Calculated properties

With HSE06 hybrid DFT, we obtain for an O vacancy with added N near the interface of amorphous Al2O3 on amorphous In3GaZn2O8 (0.4 Å into the amorphous Al2O3 from interface 2) (remark: one site in one model; includes a wider rearrangement of the stack; an unsure charge correction; this method missed its lab check) an E_t − E_v (+5/+4), a-In3GaZn2O8 of 1.19 eV.
With HISS, we obtain for O-site N with added H close to the a-HfO2/a-In3GaZn2O8 interface (0.5 Å into the amorphous In3GaZn2O8 from interface 1) (remark: one site in one model; a metastable level in HSE06; the passivant doesn't stay bonded at the defect; a nearby site is lower; a lower state of another sort isn't counted; includes a wider rearrangement of the stack; the same calculation in HSE06 missed its lab check) an E_t − E_v (+5/+4), a-In3GaZn2O8 of 1.67 eV.